formula	space group	system	functional	remark	result
LiCa2La3Co3Cu3	C2	-	DFT-LDA	-	near-Fermi-level density of states (DOS, window half-width ≈ 0.4 eV) 0.724 states/eV per atom
CaMgAg4Se8	I-4, No. 82	-	WC	doubtful: the average over energy may be far from the value at the Fermi level itself, and can even change the other way	near-Fermi-level density of states (DOS, window half-width ≈ 0.4 eV) 0.325 states/eV per atom
ordered VSi0.75Ge0.25	R3, No. 146	-	LAK	-	near-Fermi-level density of states (DOS, window half-width ≈ 0.4 eV) 0.516 states/eV per atom
LaInSc2Te2	P4mm, No. 99	-	r2SCAN meta-GGA	-	near-Fermi-level density of states (DOS, window half-width ≈ 0.4 eV) 0.869 states/eV per atom; highest Gamma-point phonon wavenumber of the calculated cell 258.5 cm⁻¹
Ta3Te2	I4/mmm	-	rVV10	-	near-Fermi-level density of states (DOS, window half-width ≈ 0.4 eV) 0.577 states/eV per atom
ordered CaMnSn0.75Ge0.25	I4mm, No. 107	-	DFT-LDA	not the ground state	near-Fermi-level density of states (DOS, window half-width ≈ 0.4 eV) 0.996 states/eV per atom; near-E_F spin polarization -13.18 %; largest single-site spin moment (m_max) 2.872 μ_B
Ru2NiGa3	P4/mmm, No. 123	-	r2SCAN meta-GGA	-	near-Fermi-level density of states (DOS, window half-width ≈ 0.4 eV) 0.556 states/eV per atom; highest Gamma-point phonon wavenumber of the calculated cell 256.4 cm⁻¹
Ti3Mo2WB6	C2	-	rev-vdW-DF2	-	near-Fermi-level density of states (DOS, window half-width ≈ 0.4 eV) 0.238 states/eV per atom
Ti2CoAl2	P-1	-	PBEsol+SOC	-	near-Fermi-level density of states (DOS, window half-width ≈ 0.4 eV) 0.956 states/eV per atom
Hf5Zr3O4	Cm	-	r2SCAN meta-GGA	-	near-Fermi-level density of states (DOS, window half-width ≈ 0.4 eV) 0.368 states/eV per atom; highest Gamma-point phonon wavenumber of the calculated cell 452.4 cm⁻¹; energy relative to the composition-weighted average of Zr2O and Hf2O in their Pnnm forms 2.639 meV/atom
TaNiPtZn	F222	-	HSEsol	-	near-Fermi-level density of states (DOS, window half-width ≈ 0.4 eV) 0.495 states/eV per atom
Cr3WSi8	C222, No. 21	-	r2SCAN meta-GGA	-	near-Fermi-level density of states (DOS, window half-width ≈ 0.4 eV) 0.250 states/eV per atom; highest Gamma-point phonon wavenumber of the calculated cell 488.2 cm⁻¹
Mn2FeCoHfZrSi4	P2, No. 3	-	r²SCAN+rVV10	-	near-Fermi-level density of states (DOS, window half-width ≈ 0.4 eV) 0.512 states/eV per atom; near-E_F spin polarization 3.08 %; largest single-site spin moment (m_max) 2.911 μ_B; energy relative to the composition-weighted average of Mn2Fe2HfZrSi4 and Mn2Co2HfZrSi4 in their C222 forms -33.12 meV/atom
VZnSe2	P-4m2, No. 115	in the VMnSe2 lattice	vdW-DF-C09	-	near-Fermi-level density of states (DOS, window half-width ≈ 0.4 eV) 0.797 states/eV per atom; largest single-site spin moment (m_max) 1.873 μ_B
Nb3C2P	P6_3/mmc, No. 194	-	HSE06 hybrid DFT	-	near-Fermi-level density of states (DOS, window half-width ≈ 0.4 eV) 0.355 states/eV per atom
LiPt2Au9	P-3m1, No. 164	-	DFT-LDA	-	near-Fermi-level density of states (DOS, window half-width ≈ 0.4 eV) 0.339 states/eV per atom